First-principles data

Crystal	Case	Functional	Result
the third intermediate in the aqueous cleavage of the Si-N bond of Si(OSiH3)2(NH2)-NHSiH3 (a cluster model of silicon oxynitride) by HF with HCl	3 further explicit waters, etchant at 1 mol/L, its parts already together, associative path; at this point: adduct	B3LYP-D4/C-PCM	distance between the central Si and the leaving N 1.952 angstrom; Si–F bond distance (new bond) 1.703 angstrom; angle of the new bond relative to the bond to the leaving group 88 °
transition state 3 for aqueous-phase rupture of the Si–N bond by HF in a SiF3-NHSiH3 cluster representing silicon nitride	2 further explicit waters, etchant at 1 mol/L, associative path; at this point: Si-O forms	B3LYP-D4/C-PCM	distance between the central Si and the leaving N 1.929 angstrom; unsigned wavenumber of the imaginary mode 66 1/cm; Si-O distance (forming bond) 3.060 angstrom; bond angle between the attacking and departing groups 90 °
fifth transition state in the aqueous cleavage of the Si-N bond of Si(NH2)F2-NHSiH3 (a cluster model of silicon nitride) by HO2⁻ (keeping its O-O bond)	3 further explicit waters, etchant at 1 mol/L, associative path; at this point: Si-N breaks	B3LYP-D4/C-PCM	distance between the central Si and the leaving N 3.029 angstrom; unsigned wavenumber of the imaginary mode 47 1/cm
the gas-phase protolysis SiH3N(CH3)2 + CH3SH → SiH3SCH3 + HN(CH3)2	-	ωB97X-D3(BJ)	length of the reacting Si–N bond in the first reactant 1.72 angstrom; Mayer bond order of the first reactant's reacting silicon–nitrogen bond 1.11; Hirshfeld charge q_Si in reactant 1 0.34 e; length of the reacting H–S bond in the second reactant 1.34 angstrom; Mayer bond order of the reacting H-S bond in the second reactant 0.98
third intermediate in the aqueous cleavage of the Si-N bond of Si(OSiH3)2(NH2)-NHSiH3 (a cluster model of silicon oxynitride) by HF with H3PO4	3 further explicit waters, etchant at 1 mol/L, its parts already together, associative path; at this point: adduct	B3LYP-D4/C-PCM	distance between the central Si and the leaving N 1.954 angstrom; Si–F bond distance (new bond) 1.711 angstrom; angle of the new bond relative to the bond to the leaving group 89 °
the transition state of the gas-phase ligand exchange Mo(N(CH3)2)4 + Si2H6 → MoH(N(CH3)2)3 + CH3N(CH3)SiH2SiH3	singlet path	ωB97X-D3(BJ)	Si-N distance (forming bond) 1.91 angstrom; MBO of the forming Si–N bond 0.64
the second transition state in the aqueous cleavage of the Si-N bond of Si(NHSiH3)2(NH2)-NHSiH3 (a cluster model of silicon nitride) by H3PO4 with H3O⁺	3 further explicit waters, etchant at 1 mol/L, its parts already together, associative path; at this point: H transfer	B3LYP-D4/C-PCM	distance between the central Si and the leaving N 1.806 angstrom; unsigned wavenumber of the imaginary mode 680 1/cm
first transition state in the aqueous cleavage of the Si-N bond of Si(OSiH3)2(NH2)-NHSiH3 (a cluster model of silicon oxynitride) by H3PO4 with H3O⁺	3 further explicit waters, etchant at 1 mol/L, its parts already together, associative path; at this point: Si-O forms	B3LYP-D4/C-PCM	distance between the central Si and the leaving N 1.709 angstrom; unsigned wavenumber of the imaginary mode 67 1/cm; Si-O distance (forming bond) 2.272 angstrom; bond angle between the attacking and departing groups 85 °